First-principles data

Crystal & System & Functional & Remark & Effective U of the defect [eV] \\
\hline
N on O's site in amorphous In-Ga-Zn oxide (In:Ga:Zn = 1:1:2) & at an O site originally bonded to Zn at 1.97 Å, In at 2.12 Å, In at 2.17 Å, In at 2.30 Å & HISS & a learned potential made the glass; not checked against measurements, and a related check on crystals missed; a single hole may be bound too weakly; one site in one model & -0.14 \\